Computed values

| crystal | case | functional | remark | Frenkel–Kontorova width of a shear-type domain wall [nm] |
|---|---|---|---|---|
| bilayer of MoSSe (S-Mo-Se from the bottom) over MoSSe (Se-Mo-S from the bottom) along the sliding path from AbA BcB to AbA CaC | under a vertical pressure of 2 GPa, sites lettered from the bottom, anions in capitals | optB86b-vdW | the same calculation in r2SCAN+rVV10 missed its lab check; sensitive to the choice of valence shells | 2.87 |
| bilayer of MoSiGeN4 (N-Si-N-Mo-N-Ge-N from the bottom) on MoSiGeN4 (N-Ge-N-Mo-N-Si-N from the bottom) sliding from AbBcBbA BcCaCcB to AbBcBbA CaAbAaC stacking | sites lettered from the bottom, anions in capitals | optB86b-vdW | the same calculation in r2SCAN+rVV10 missed its lab check | 6.62 |
| parallel GaS homobilayer undergoing a sliding-induced stacking transition from AbbA BccB to AbbA CaaC | under a vertical pressure of 4 GPa, sites lettered from the bottom, anions in capitals | rev-vdW-DF2 | the same calculation in r2SCAN+rVV10 missed its lab check | 2.39 |
| bilayer of PtSSe (S-Pt-Se from the bottom) on PtSSe (Se-Pt-S from the bottom) sliding from AcB CaB to AcB AbC stacking | sites lettered from the bottom, anions in capitals | LDA | the same calculation in r2SCAN+rVV10 missed its lab check | 2.56 |